First-principles data

crystal	space group	case	theory	remark	largest eigenvalue of the κ_l tensor at 300 K (HSE06 + BTE) [W/(m K)]	direction-averaged LTC in the isotopically pure limit at 300 K (phonon BTE at the HSE06 level) [W/(m K)]	300 K lattice thermal conductivity (LTC) along a from the Peierls–Boltzmann equation using HSE06 [W/(m K)]	lattice thermal conductivity along the b axis at 300 K from the Boltzmann transport equation with HSE06 [W/(m K)]	HSE06 κ_ph(300 K) along the crystallographic c axis from the Peierls–Boltzmann equation [W/(m K)]
orthorhombic SrFe2OS2	Pmmn	temperature: 300	HSE06 hybrid DFT	without scattering by spins	3.46	2.92	3.46	3.00	2.28